Calculated properties

Task: estimate the vdW-DF2 result for ordered Zr$_{0.5}$Ti$_{0.5}$IrCoZn [P-4m2, no. 115].
Answer: electronic density of states near the Fermi level (within about 0.4 eV) 0.405 states/eV per atom

Q: What does DFT-HSE06 give for Li$_{\mathrm{Te}}$ (6-fold site) in Te$_{4}$O$_{9}$ [R-3, no. 148] (site fraction 1/8)?
A: The calculated widest gap in the density of states around E$_{F}$ is 2.560 eV, the calculated electronic gap between occupied and empty levels is 0.260 eV, the net spin magnetization integrated over the cell is 0.999 Bohr magnetons and the largest local spin magnetic moment μ$_{spin}$ is 0.071 Bohr magnetons.

Task: estimate the DFT-PBEsol result for a film, in (110) orientation, of YSc$_{2}$Cu (slab thickness of about 8 Å, indexed in the ordered cell, Sc atoms nearest the surface replaced with Li).
Answer: work function φ 3.09 eV

Q: What does vdW-DF3-opt2 give for the (11-20) surface plane of NiAgCu$_{2}$ [R-3m, no. 166] (6.6 Å thick) (remark: doubtful: it includes the strain energy of another functional's geometry)?
A: The surface energy is 1.57 J m-2.

Q: What does r²SCAN+SOC give for the (10-10) surface of Ta2Mo [P-3m1] (11.9 Å film)?
A: The calculated band gap E$_{g}$ is 0.00 eV.

Q: What does TM give for a (110) film of Fr2Se (about 15 Å thick, with K for the outermost Fr)?
A: The calculated band gap E$_{g}$ is 1.16 eV.

Task: estimate the DFT (LDA) result for Pd$_{\mathrm{Ni}}$ (site 2 of 3) in Mn$_{2}$Pt$_{3}$Ni$_{5}$ [P4/mmm, no. 123] (with 20% palladium).
Answer: electronic density of states near the Fermi level (within about 0.4 eV) 1.396 states/eV per atom, electron spin polarization in an energy window around E$_{F}$ -4.23 %, net spin magnetization integrated over the cell 8.983 Bohr magnetons and largest local spin magnetic moment μ$_{spin}$ 3.215 Bohr magnetons

Task: estimate the DFT-HSE06 result for Pd6Cu2Ge [P-62m] (remark: doubtful: it includes the strain energy of another functional's geometry).
Answer: E$_{form}$ -0.33 eV/atom

Task: estimate the DFT-r2SCAN result for the (010) surface plane of Cd$_{2}$HgO$_{3}$ [Imm2, no. 44] (10.8 Å thick).
Answer: ionization potential (IP) 5.77 eV

Q: What does rev-vdW-DF2 give for Sn$_{\mathrm{Y}}$ (site 1 of 2) in cubic Y$_{2}$O$_{3}$ [Ia-3, no. 206] (site fraction 1/16) (remark: doubtful: it includes the strain energy of another functional's geometry)?
A: The energy of substitution is 6.53 eV.

Task: estimate the GW (G0W0@r²SCAN) result for Cl$_{\mathrm{F}}$ in KBrF$_{4}$ [I4/mcm, no. 140] (site fraction 1/16).
Answer: calculated widest gap in the density of states around E$_{F}$ 7.183 eV and calculated electronic gap between occupied and empty levels 7.183 eV

Task: estimate the DFT-r2SCAN result for the (110) surface plane of Ca$_{2}$PdAu [Fm-3m, no. 225] (12.5 Å thick).
Answer: surface energy 0.74 J m-2